Computed values

Task: estimate the DFT (r2SCAN) result for PbSi₂₃ (P3m1).
Answer: shear modulus 64 GPa and Young's modulus 156 GPa

Task: estimate the HSE06+D3 result for YIrW₃Se₁₂ (R3).
Answer: net magnetic moment 0.00 μB/atom